Computed values

At the r2SCAN level, an O atom (bonded to 3 Ga; 3.53 Å from the defect) at an O vacancy (charge +2; the missing O was bonded to 3 Ga; nearest metals Ga at 2.1 Å, Ga at 2.4 Å, Ga at 3.0 Å, Ga at 3.2 Å and Ga at 3.5 Å) in amorphous form of Ga2O3 (remark: not checked against measurements; a learned potential made the glass; the structure isn't a minimum in HSE06; includes a lasting rearrangement of the glass; without the cell's charged background, about 0.2 eV higher per unit of positive charge; with the core hole its sign may differ) shows an initial-state O 1s core-level shift (CLS) from the mean O binding energy in the defect-free film of -0.43 eV and an initial-state oxygen 1s core-electron binding energy minus that of the same atom without the defect of 0.10 eV. At the r2SCAN level, an O atom (bonded to 2 Ga and 1 Zn; 2.43 Å from the defect) at interstitial H (charge -1; as a hydroxyl; nearest metals Zn at 2.5 Å, Zn at 2.5 Å, Ga at 2.7 Å, In at 2.9 Å and Ga at 3.0 Å) in amorphous form of InGaZnO4 (remark: not checked against measurements; a learned potential made the glass; it may ionize in a larger cell; metals trap two of the electrons, and in HSE06 such forms are almost never as stable as charge +1; without the cell's charged background, about 0.2 eV higher per unit of positive charge; with the core hole its sign may differ) shows an initial-state O 1s core-level shift (CLS) from the mean O binding energy in the defect-free film of -0.13 eV and an initial-state oxygen 1s core-electron binding energy minus that of the same atom without the defect of 0.02 eV. According to r2SCAN, an O atom (bonded to 1 Ga and 3 Zn; 2.95 Å from the defect) at interstitial H (charge -1; as H on metal; nearest metals Zn at 1.6 Å, In at 2.1 Å, Zn at 2.5 Å, Ga at 2.5 Å and Zn at 3.2 Å) in amorphous In-Ga-Zn oxide (In:Ga:Zn = 2:1:2) (remark: not checked against measurements; a learned potential made the glass; usually not the lowest form at this charge; includes a lasting rearrangement of the glass; without the cell's charged background, about 0.2 eV higher per unit of positive charge; with the core hole its sign may differ) has an initial-state O 1s core-level shift (CLS) from the mean O binding energy in the defect-free film of 0.39 eV and an initial-state oxygen 1s core-electron binding energy minus that of the same atom without the defect of 0.15 eV. At the r2SCAN level, an O atom (bonded to 4 In; 3.93 Å from the defect) at interstitial H (charge +1; as a hydroxyl; nearest metals In at 2.4 Å, In at 2.5 Å, Ga at 2.6 Å, In at 2.8 Å and In at 3.0 Å) in amorphous In-Ga-Zn oxide (In:Ga:Zn = 2:1:1) (remark: not checked against measurements; a learned potential made the glass; without the cell's charged background, about 0.2 eV higher per unit of positive charge; with the core hole its sign may differ) shows an initial-state O 1s core-level shift (CLS) from the mean O binding energy in the defect-free film of 0.03 eV and an initial-state oxygen 1s core-electron binding energy minus that of the same atom without the defect of 0.09 eV. According to r2SCAN, an O atom (bonded to 1 Ga and 3 Zn; 3.99 Å from the defect) at an O vacancy holding one H (charge -1; as H on metal; the missing O was bonded to 1 In, 1 Ga and 2 Zn; nearest metals Zn at 2.0 Å, In at 2.1 Å, Zn at 2.3 Å, Ga at 2.4 Å and Zn at 2.9 Å) in amorphous mixed oxide of indium, gallium and zinc in the atomic proportions 5:1:6 (remark: not checked against measurements; a learned potential made the glass; it may ionize in a larger cell; metals trap two of the electrons, and in HSE06 such forms are almost never as stable as charge +1; without the cell's charged background, about 0.2 eV higher per unit of positive charge; with the core hole its sign may differ) has an initial-state O 1s core-level shift (CLS) from the mean O binding energy in the defect-free film of 0.03 eV and an initial-state oxygen 1s core-electron binding energy minus that of the same atom without the defect of -0.25 eV. At the r2SCAN level, an O atom (bonded to 2 In, 1 Ga and 1 Zn; to 1 In, 1 Ga and 1 Zn without the defect; 2.92 Å from the defect) at interstitial H (charge +1; as a hydroxyl; nearest metals Zn at 2.3 Å, In at 2.6 Å, In at 2.6 Å, Zn at 2.6 Å and In at 3.0 Å) in amorphous In-Ga-Zn oxide (In:Ga:Zn = 4:2:3) (remark: not checked against measurements; a learned potential made the glass; the structure isn't a minimum in HSE06; includes a lasting rearrangement of the glass; without the cell's charged background, about 0.2 eV higher per unit of positive charge; with the core hole its sign may differ) shows an initial-state O 1s core-level shift (CLS) from the mean O binding energy in the defect-free film of 0.60 eV and an initial-state oxygen 1s core-electron binding energy minus that of the same atom without the defect of 0.16 eV. According to r2SCAN, an O atom (bonded to 1 In and 2 Ga; 2.74 Å from the defect) at an O vacancy holding one H (charge -1; as H on metal; the missing O was bonded to 3 Ga; nearest metals In at 1.6 Å, Zn at 1.7 Å, In at 2.6 Å, Ga at 2.7 Å and Zn at 3.9 Å) in amorphous mixed oxide of indium, gallium and zinc in the atomic proportions 1:2:1 (remark: not checked against measurements; a learned potential made the glass; metals trap two of the electrons, and in HSE06 such forms are almost never as stable as charge +1; without the cell's charged background, about 0.2 eV higher per unit of positive charge; with the core hole its sign may differ) has an initial-state O 1s core-level shift (CLS) from the mean O binding energy in the defect-free film of 0.06 eV and an initial-state oxygen 1s core-electron binding energy minus that of the same atom without the defect of 0.04 eV. At the r2SCAN level, an O atom (bonded to 3 In and 1 Ga; 2.58 Å from the defect) (the lower in shift of 2 such) at an O vacancy holding one H (charge +1; as H on metal; the missing O was bonded to 2 In and 2 Ga; nearest metals Ga at 2.1 Å, In at 2.2 Å, In at 2.2 Å, Ga at 2.4 Å and In at 3.5 Å) in amorphous In-Ga-Zn oxide (In:Ga:Zn = 3:2:1) (remark: not checked against measurements; a learned potential made the glass; without the cell's charged background, about 0.2 eV higher per unit of positive charge; with the core hole its sign may differ) shows an initial-state O 1s core-level shift (CLS) from the mean O binding energy in the defect-free film of 0.46 eV and an initial-state oxygen 1s core-electron binding energy minus that of the same atom without the defect of 0.37 eV. According to r2SCAN, an O atom (bonded to 2 In and 1 Ga; 2.62 Å from the defect) at interstitial H (charge +1; as a hydroxyl; nearest metals Ga at 2.3 Å, Zn at 2.5 Å, Zn at 2.9 Å, In at 3.0 Å and In at 3.1 Å) in amorphous mixed oxide of indium, gallium and zinc in the atomic proportions 2:2:1 (remark: not checked against measurements; a learned potential made the glass; without the cell's charged background, about 0.2 eV higher per unit of positive charge; with the core hole its sign may differ) has an initial-state O 1s core-level shift (CLS) from the mean O binding energy in the defect-free film of -0.36 eV and an initial-state oxygen 1s core-electron binding energy minus that of the same atom without the defect of 0.06 eV. At the r2SCAN level, an O atom (bonded to 4 Zn; 3.16 Å from the defect) at an O vacancy holding one H (charge -1; as H on metal; the missing O was bonded to 1 Ga and 3 Zn; nearest metals Ga at 1.8 Å, Zn at 1.9 Å, Zn at 2.2 Å, Zn at 2.6 Å and Zn at 3.3 Å) in amorphous mixed oxide of indium, gallium and zinc in the atomic proportions 1:3:6 (remark: not checked against measurements; a learned potential made the glass; metals trap two of the electrons, and in HSE06 such forms are almost never as stable as charge +1; without the cell's charged background, about 0.2 eV higher per unit of positive charge; with the core hole its sign may differ) shows an initial-state O 1s core-level shift (CLS) from the mean O binding energy in the defect-free film of -0.07 eV and an initial-state oxygen 1s core-electron binding energy minus that of the same atom without the defect of 0.24 eV. According to r2SCAN, an O atom (bonded to 3 In; to 3 In and 1 Zn without the defect; 2.66 Å from the defect) at an O vacancy holding one H (charge +1; as H on metal; the missing O was bonded to 2 In and 2 Zn; nearest metals Zn at 1.9 Å, In at 2.1 Å, In at 2.9 Å, Zn at 3.1 Å and Ga at 3.1 Å) in amorphous In-Ga-Zn oxide (In:Ga:Zn = 3:1:2) (remark: not checked against measurements; a learned potential made the glass; without the cell's charged background, about 0.2 eV higher per unit of positive charge; with the core hole its sign may differ) has an initial-state O 1s core-level shift (CLS) from the mean O binding energy in the defect-free film of -0.57 eV and an initial-state oxygen 1s core-electron binding energy minus that of the same atom without the defect of -0.19 eV. According to r2SCAN, an O atom (bonded to 2 In and 2 Zn; 3.13 Å from the defect) at interstitial H (charge -1; as a hydroxyl; nearest metals Zn at 2.4 Å, In at 2.6 Å, In at 2.7 Å, In at 2.7 Å and In at 2.8 Å) in amorphous mixed oxide of indium, gallium and zinc in the atomic proportions 5:1:3 (remark: not checked against measurements; a learned potential made the glass; it may ionize in a larger cell; metals trap two of the electrons, and in HSE06 such forms are almost never as stable as charge +1; without the cell's charged background, about 0.2 eV higher per unit of positive charge; with the core hole its sign may differ) has an initial-state O 1s core-level shift (CLS) from the mean O binding energy in the defect-free film of -0.20 eV and an initial-state oxygen 1s core-electron binding energy minus that of the same atom without the defect of -0.53 eV. At the r2SCAN level, an O atom (bonded to 1 Ga and 2 Zn; 3.97 Å from the defect) at an O vacancy (charge 0; the missing O was bonded to 4 Zn; nearest metals Zn at 1.5 Å, Zn at 1.8 Å, Zn at 1.9 Å, Zn at 2.8 Å and Zn at 3.3 Å) in amorphous mixed oxide of indium, gallium and zinc in the atomic proportions 1:1:4 (remark: not checked against measurements; a learned potential made the glass; with the core hole its sign may differ) shows an initial-state O 1s core-level shift (CLS) from the mean O binding energy in the defect-free film of -0.62 eV and an initial-state oxygen 1s core-electron binding energy minus that of the same atom without the defect of -0.09 eV. According to r2SCAN, an O atom (bonded to 3 In; to 4 In without the defect; 3.06 Å from the defect) at an O vacancy holding one H (charge -1; as H on metal; the missing O was bonded to 2 In and 1 Ga; nearest metals In at 2.0 Å, In at 2.0 Å, In at 3.4 Å, In at 3.4 Å and In at 3.5 Å) in amorphous ternary oxide containing indium and gallium in a mole ratio of 3 to 1 (remark: not checked against measurements; a learned potential made the glass; metals trap two of the electrons, and in HSE06 such forms are almost never as stable as charge +1; without the cell's charged background, about 0.2 eV higher per unit of positive charge; with the core hole its sign may differ) has an initial-state O 1s core-level shift (CLS) from the mean O binding energy in the defect-free film of -0.49 eV and an initial-state oxygen 1s core-electron binding energy minus that of the same atom without the defect of -0.34 eV. At the r2SCAN level, an O atom (bonded to 2 In and 1 Ga; to 1 In and 2 Ga without the defect; 2.51 Å from the defect) at an O vacancy holding one H (charge +1; as H on metal; the missing O was bonded to 2 In and 2 Ga; nearest metals In at 2.2 Å, Ga at 2.4 Å, Ga at 2.4 Å, In at 2.8 Å and Ga at 3.4 Å) in amorphous In-Ga oxide (In:Ga = 1:1) (remark: not checked against measurements; a learned potential made the glass; without the cell's charged background, about 0.2 eV higher per unit of positive charge; with the core hole its sign may differ) shows an initial-state O 1s core-level shift (CLS) from the mean O binding energy in the defect-free film of 0.21 eV and an initial-state oxygen 1s core-electron binding energy minus that of the same atom without the defect of -0.19 eV.